Calculated properties

Compound; Symmetry; Functional; Formation energy per atom [eV/atom]
calcium heptafluorotantalate; Imma, orthorhombic; HSE06 hybrid DFT; -3.62
Mn2Zn2As2Te; I-4m2, tetragonal; r2SCAN+rVV10; -0.38
Na3Pu2F12; P1, triclinic; r2SCAN meta-GGA; -3.42
B2 PdBe; Pm-3m; DFT (PBE); -0.58
Li2BaPbF6; R3, rhombohedral; DFT (PBEsol); -3.04
LiV2Cl6; Pnnm, orthorhombic; r2SCAN meta-GGA; -1.75
ZrCoAs; Pnma; r2SCAN meta-GGA; -0.86
hexagonal MnFeP; -; r2SCAN meta-GGA; -0.54
dipotassium hexafluororhenate; P-3m1, trigonal; r2SCAN+rVV10; -2.80
scheelite-type RbTcO4; I41/a; DFT (PBE); -1.77
NiScF6; C2; r2SCAN+U; -3.01
Sr2GeTcO6; P4/mmm; r2SCAN meta-GGA; -2.42
NiB2; Pmmn; DFT (PBE); 0.02
TiSnS3; C2/m; r2SCAN+rVV10; -1.08
LiSbSi2O6; Cc; r2SCAN meta-GGA; -2.47
MgMnO2(OH)2; Fdd2, orthorhombic; r2SCAN meta-GGA; -1.92